When a neutral vacant O site in ZrHfO$_4$ (I4$_1$/a, tetragonal) (pure-element reservoirs, 24-atom supercell) is calculated with SevenNet-0+D3(BJ) (machine-learned potential), the defect formation energy is 6.46 eV.

We ran DFT-HSE06 on a neutral vacant Hf site (next to 6 N) in Nb$_4$Hf$_2$CN$_5$ (P3m1, trigonal) (pure-element reservoirs, 48-atom supercell) (remark: doubtful: it includes the strain energy of another functional's geometry) and found that its defect formation energy is 2.39 eV.

We ran DFT-PBEsol on neutral Ti on the Mo site (8-fold site) in MoTi (Pmmn, orthorhombic) (32-atom supercell, Ti-rich conditions) and found that its defect formation energy is 0.27 eV.

We ran r²SCAN+D3(BJ) on a neutral vacant Cd site in CdFrCl$_3$ (Pm$\bar{3}$m, cubic) (pure-element reservoirs, 40-atom supercell) and found that its defect formation energy is 5.62 eV.

We ran DFT-r2SCAN on a neutral vacant Pd site in Zn$_2$PdMg$_5$ (Fmmm, orthorhombic) (pure-element reservoirs, 32-atom supercell) and found that its defect formation energy is 2.04 eV.

When neutral Zr on the Y site (6-fold site) in Zr$_2$Y$_3$N$_4$ (P$\bar{3}$m1, trigonal) (pure-element reservoirs, 36-atom supercell) is calculated with r²SCAN+D3(BJ)-ATM, the defect formation energy is 0.35 eV.

When neutral interstitial Sc in Sc$_3$O (P6$_3$/mcm, hexagonal) (24-atom supercell, O-rich conditions) is calculated with DFT-r2SCAN, the defect formation energy is 5.10 eV.

We ran PET-MAD-S 1.6 (machine-learned potential) on a neutral vacant Te site in a sheet of MoWSe$_2$Te$_2$ (pure-element reservoirs, 36-atom supercell) and found that its defect formation energy is 2.37 eV.

We ran DFT-PBEsol on a neutral vacant Hf site (site 2 of 3) in NbTa$_2$Hf$_3$N$_6$ (P3m1, trigonal) (pure-element reservoirs, 48-atom supercell) and found that its defect formation energy is 2.71 eV.

When a neutral Hf vacancy in HfZrRuRh (F-43m) (32-atom cell, from the pure elements) is calculated with r²SCAN+SOC (remark: doubtful: it includes the strain energy of another functional's geometry), the defect formation energy is 2.21 eV.

When a neutral vacant Sr site in PdMg$_2$Sr (Cmcm, orthorhombic) (pure-element reservoirs, 32-atom supercell) is calculated with BEEF-vdW (remark: doubtful: it includes the strain energy of another functional's geometry), the defect formation energy is 1.98 eV.

When neutral Sn on the Li site in SnLiAs (R$\bar{3}$m, rhombohedral) (pure-element reservoirs, 24-atom supercell) is calculated with DFT-PBEsol, the defect formation energy is 2.03 eV.

When a neutral Sn vacancy in Ti3SnC (Cmcm) (30-atom cell, from the pure elements) is calculated with r²SCAN+SOC, the defect formation energy is 3.13 eV.

When a neutral vacant vanadium site in a sheet of CdVI$_4$ (pure-element reservoirs, 36-atom supercell) is calculated with WC (remark: doubtful: it includes the strain energy of another functional's geometry), the defect formation energy is 0.90 eV.

We ran DFT-HSE06 on a neutral O interstitial in CaMg3Bi3 (R-3) (28-atom cell, from the pure elements) (remark: doubtful: it includes the strain energy of another functional's geometry) and found that its defect formation energy is -3.84 eV.

We ran SevenNet-l3i5 (machine-learned potential) on a neutral vacant Pd site (next to 1 In, 7 Pd and 3 Sn) in Sn$_2$InPd$_8$ (Immm, orthorhombic) (pure-element reservoirs, 33-atom supercell) and found that its defect formation energy is 0.95 eV.